Calculated properties

trirutile-type NiTa₂O₆, gallium dopant on a nickel site, 1 in 4 / EV93 / total spin magnetic moment of the cell: 5.004 μB / largest single-site spin moment (m_max): 1.449 μB
CoPt (101̄0) surface in P3̄m1, no. 164, 6.9 Å film / DFT-PBEsol (remark: doubtful: the cells may differ in a second way, such as a distortion that only some of them made, so their differences needn't come from the stated change) / workfunction: 5.41 eV
Cs₂RbTiF₆ in I4/m, no. 87 / optPBE-vdW / D(E) averaged from about 0.4 eV below to about 0.4 eV above E_F: 0.382 states/eV per atom / spin polarization P close to the Fermi level: 97.51 % / largest single-site spin moment (m_max): 0.889 μB
Ba₂NiGe in R3m, no. 160 / DFT-HSE06 / D(E) averaged from about 0.2 eV below to about 0.2 eV above E_F: 0.421 states/eV per atom / mean Fermi velocity ⟨v_F⟩: 3.961 10⁵ m/s